formula & symmetry & case & functional & remark & result \\
\hline
MoF5 & C2/m & - & HSE06+D3(BJ) & - & calculated bandgap 2.0 eV \\
3R-Ta$_2$CS$_2$ & R-3m, rhombohedral & +2% biaxial strain in the (0001) plane & r²SCAN+D3(BJ) & - & density of states within about 0.2 eV of the Fermi energy 0.268 states/eV per atom; energy relative to the unstrained structure 13.39 meV/atom; mean in-plane normal stress in the tension-positive convention 6.704 GPa \\
SrGeS$_2$ & P4/mmm, tetragonal & - & LDA & without LO-TO splitting & top zone-centre optical mode 294 1/cm \\
Sn$_3$Ni$_2$ & P-3m1, trigonal & - & PET-OMat-S (machine-learned potential) & - & elastic stiffness constant C$_{44}$ 3.83 GPa; ν$_H$ 0.438 \\
CuW$_8$ & I4/mmm, tetragonal & - & EAM (force field) & without LO-TO splitting & top zone-centre optical mode 213 1/cm \\
Ba$_2$BiPO$_6$ & Fm-3m, cubic & - & r²SCAN & - & Hill-averaged shear modulus G$_H$ 75.61 GPa; E$_{VRH}$ 194.7 GPa; ν$_H$ 0.287; aggregate compressional wave velocity V$_P$ 5.820 km/s; polycrystalline shear wave velocity 3.180 km/s \\
CoB$_2$O$_4$ & C2/c, monoclinic & spins 90° spiral & GGA-PBEsol & - & maximum local spin moment 2.526 μB; energy relative to the state initialized with parallel spins 129.5 meV per Co atom \\
C11b Cr2Al & I4/mmm & +2% uniaxial strain along [100], other dimensions held & LDA & - & density of states within about 0.2 eV of the Fermi energy 0.882 states/eV per atom; average Fermi velocity 2.654 10⁵ m/s \\